Calculated properties

GaN doped to 10^15.7 cm⁻³ with magnesium, grown at 950 °C in 10^0 bar of hydrogen with the anion chemical potential a fraction 1 of the way from the anion-poor to the anion-rich limit, and subsequently annealed at 850 °C by VASP (PBEsol with hybrid band edges) (remark: hydrogen from H2 or its compound with the anion, whichever gives it the lower chemical potential) => acceptor level above the valence band maximum 0.529 eV
lithium-doped Cu2O with a dopant concentration of 10^18 cm⁻³, grown at 750 °C and anion share 0.8 by VASP (PBEsol with hybrid band edges) => acceptor level above the valence band maximum 0.145 eV, base-10 logarithm of the compensating charge per cubic centimeter 18.73, log10 of the solid solubility limit in atoms/cm³ 20.71, supersaturation in energy terms -0.550 eV
niobium-doped WS2 with a dopant concentration of 10^19.2 cm⁻³, grown at 700 °C and anion share 0 by HSE06 with PBEsol spin-orbit shift => acceptor level above the valence band maximum 0.177 eV
ZnO doped to 10^15 cm⁻³ with lithium, grown at 850 °C in 10^0 bar of hydrogen with the anion chemical potential a fraction 0.9 of the way from the anion-poor to the anion-rich limit, and subsequently annealed at 850 °C by HSE (33% exact exchange) with charged-cell correction (remark: hydrogen from H2 or its compound with the anion, whichever gives it the lower chemical potential) => acceptor level above the valence band maximum 0.499 eV